Crystal; Case; Method; Remark; Result
bare amorphous Al2O3; one impact of a neutral 15 eV Ar atom, incident along the normal, aimed at a point 0.1 Å from the highest Al atom, on a line that passes 0.10 Å from Al 0.5 Å below the top and 1.69 Å from O at the top, slab at 0 K, depths below the host's highest atom, negative above it; r2SCAN molecular dynamics; "the total energy wasn't well conserved; one trajectory, not a mean; a learned potential made the glass"; "potential energy gain after 69.5 fs 6.64 eV; potential energy gain after 95.3 fs 7.66 eV; potential energy gain after 121.6 fs 6.75 eV; potential energy gain after 162.4 fs 6.98 eV"
rearranged amorphous SiO2 with free OH, then modified by adding 5.5 HF per nm²; recoil ejection of H from the surface, kick along the outward normal to the H atom and not to its ligands, which has 1 H-F bond to the surface or its ligands and lies 2.42 Å below the highest atom, 1.45 nm² cell at 0 K, one trajectory after a recoil of 6.378 eV; r2SCAN molecular dynamics; a learned potential made the glass; potential energy gain after 35.71 fs 5.92 eV
clean TiN(100) surface; one impact of a neutral 50 eV Ar atom, incident at 75° from the normal, on a line that passes 1.63 Å from N at the top and 1.45 Å from Ti 0.2 Å below the top, slab at 0 K, depths below the host's highest atom, negative above it; r2SCAN molecular dynamics; one trajectory, not a mean; "potential energy gain after 0.8 fs -0.02 eV; potential energy gain after 5 fs -0.03 eV; potential energy gain after 9.2 fs -0.04 eV; potential energy gain after 13.4 fs -0.04 eV; potential energy gain after 17.6 fs -0.03 eV; potential energy gain after 21.8 fs -0.03 eV"
Br-modified Si(100) (3.4 Br atoms/nm² added to the clean p(2×2) buckled-dimer surface); recoil ejection of SiBr from the surface, single trajectory, recoil energy 17.28 eV, whole SiBr group kicked along the outward surface normal, 3 Si–Si bonds to the surface, group's Si atom 2.08 Å below the topmost atom, 1.18 nm² cell, 0 K; r2SCAN molecular dynamics; -; "potential energy gain after 77.08 fs 8.17 eV; potential energy gain after 90.42 fs 8.66 eV; potential energy gain after 103.6 fs 8.65 eV"
rearranged form of bare monoclinic HfO2(001), then modified (added HCl: 0.9 per nm²); recoil ejection of Cl from the surface, 6.909 eV primary knock-on atom Cl, 0.86 Å deeper than the outermost atom, 2 Cl–Hf bonds to the slab, directed along the normal toward vacuum, 1.06 nm² cell, 0 K, one simulation; r2SCAN molecular dynamics; the fragment may still share charge with the slab where its flight was stopped; "potential energy gain after 77.71 fs 4.50 eV; potential energy gain after 94.21 fs 4.87 eV"
monolayer of MoS2 to which 8.6 Cl per nm² have been added; recoil ejection of MoCl5 from the surface, 1.24 eV center-of-mass recoil of MoCl5 along the outward normal, with its Mo atom 1.66 Å below the highest atom and 1 Mo-S bond to the substrate, cell area 1.40 nm², T = 0 K, one trajectory; r2SCAN molecular dynamics; -; "potential energy gain after 58.47 fs 0.33 eV; potential energy gain after 139.15 fs 0.65 eV; potential energy gain after 253.81 fs 0.82 eV; potential energy gain after 385.46 fs 0.78 eV; potential energy gain after 529.84 fs 0.80 eV; potential energy gain after 665.73 fs 0.76 eV"
rearranged amorphous Si3N4 with NH2 and NH groups; one impact of a neutral 25 eV H atom, incidence along the normal, b = 0.60 Å to H at height 0.7 Å above the top and b = 0.66 Å to N at the top, aimed 0.1 Å from the highest Si atom, slab at 0 K, depths referenced to the host's highest atom, positive below, negative above; r2SCAN molecular dynamics; "one trajectory, not a mean; a learned potential made the glass"; "potential energy gain after 5.9 fs 5.18 eV; potential energy gain after 7 fs 8.69 eV; potential energy gain after 11.2 fs 2.77 eV; potential energy gain after 15.5 fs 16.95 eV; potential energy gain after 15.7 fs 18.69 eV; potential energy gain after 18.1 fs 1.81 eV"
initially clean Al(111) surface with O at a coverage of 10.9 × 10¹⁴ cm⁻²; recoil ejection of Al from the surface, out-of-plane outward kick to Al, recoil energy 9.519 eV, surface bonds 9 Al-Al and 3 Al-O, 0.68 Å below the highest atom, 0.83 nm² cell, T 0 K, one MD run; r2SCAN molecular dynamics; -; "potential energy gain after 6.62 fs 0.57 eV; potential energy gain after 13.46 fs 0.78 eV; potential energy gain after 19.24 fs 1.01 eV; potential energy gain after 26.53 fs 2.76 eV; potential energy gain after 33.54 fs 3.85 eV; potential energy gain after 43.32 fs 4.36 eV"
initially clean Cu(111) surface with F at a coverage of 6.1 × 10¹⁴ cm⁻²; recoil ejection of Cu from the surface, out-of-plane outward kick to Cu, recoil energy 5.739 eV, surface bonds 9 Cu-Cu and 1 Cu-F, 1.44 Å below the highest atom, 0.66 nm² cell, T 0 K, one MD run; r2SCAN molecular dynamics; may be off, as the trajectory didn't conserve energy well; "potential energy gain after 14.01 fs 0.65 eV; potential energy gain after 25.89 fs 0.97 eV; potential energy gain after 41.42 fs 1.79 eV; potential energy gain after 58.59 fs 2.91 eV; potential energy gain after 74.61 fs 3.53 eV; potential energy gain after 97.49 fs 3.94 eV"
bare Ru(0001); one impact of a neutral 25 eV Kr atom, incident along the normal, on a line that passes 0.77 Å from Ru at the top and 1.30 Å from Ru 2.0 Å below the top, slab at 0 K, depths below the host's highest atom, negative above it; r2SCAN molecular dynamics; one trajectory, not a mean; "potential energy gain after 219.3 fs 9.89 eV; potential energy gain after 556.2 fs 5.02 eV"
GaN(0001) with 75% of a monolayer of Cl, counted per top Ga atom; one impact of a neutral 25 eV Xe atom, normal incidence, impact parameters 1.42 Å to Cl (1.8 Å above the surface) and 0.16 Å to Ga (0.1 Å below), slab at 0 K, depth measured from the topmost host atom, positive inward; r2SCAN molecular dynamics; one trajectory, not a mean; "potential energy gain after 78.9 fs 8.71 eV; potential energy gain after 87.4 fs 11.08 eV; potential energy gain after 154.3 fs 15.04 eV; potential energy gain after 275 fs 9.75 eV; potential energy gain after 381.7 fs 8.37 eV; potential energy gain after 440.6 fs 6.52 eV"
H/Si0.5Ge0.5(100)-(2×1) (1 H per dimer atom) + HCl (3.3 nm⁻²); recoil ejection of SiHCl from the surface, single trajectory, recoil energy 5.953 eV, whole SiHCl group kicked along the outward surface normal, 2 Si–Ge bonds to the surface, group's Si atom 3.49 Å below the topmost atom, 1.22 nm² cell, 0 K; r2SCAN molecular dynamics; -; potential energy gain after 244 fs 3.80 eV